First-principles data

- initially bare Al(100), then modified (added Cl: 3.1 per nm²), recoil ejection of AlCl from the surface, kick along the outward normal to the group fragment of 1 Al and 1 Cl as a whole, which has 1 Al-Al and 2 Al-Cl bonds to the surface and whose Al lies 1.87 Å below the highest atom, 1.27 nm² cell at 0 K, one trajectory after a recoil of 5.009 eV: r2SCAN molecular dynamics kinetic energy of the fragment of 1 Al and 1 Cl along the normal (at 14.4 fs) 4.32 eV, kinetic energy of the fragment of 1 Al and 1 Cl along the normal (at 28.84 fs) 3.09 eV, kinetic energy of the fragment of 1 Al and 1 Cl along the normal (at 48.31 fs) 1.78 eV, kinetic energy of the fragment of 1 Al and 1 Cl along the normal (at 69.93 fs) 0.95 eV, kinetic energy of the fragment of 1 Al and 1 Cl along the normal (at 108.89 fs) 0.35 eV, kinetic energy of the fragment of 1 Al and 1 Cl along the normal (at 175.11 fs) 0.11 eV